PET-OMAD-S (machine-learned potential) predicts that Mg2Ni3O8 (space group P63mc) has a V/N of 9.8 A^3/atom.

GGA-PBE gives HfTiSi4 (space group F222) (at 2.5 GPa) a V/N of 15.0 A^3/atom.

LDA predicts that Sn7Ge (space group P-43m) ((110) biaxial strain, ε = +1.5%) has a V/N of 33.3 A^3/atom.

PW91 predicts that CsCl-type IrAl has a V/N of 13.8 A^3/atom.